Calculated properties

cubic Ta (space group Im-3m), randomly distributed Mg_Ta substitutional defects, 12.0 per 100 lattice sites by DFT (PBEsol) => Fermi-level DOS per atom 1.1 states/(eV atom)
Mg at the Σ7 (321)[-111] symmetric tilt grain boundary in fcc Rh, one solute atom per 0.81 nm² by DFT (r2SCAN) (remark: not checked against measurements; the host has moments that may be an artifact) => surface binding energy of the solute relative to a substitutional site in bulk Rh, negative for binding, at the most stable site on either fracture surface -1.15 eV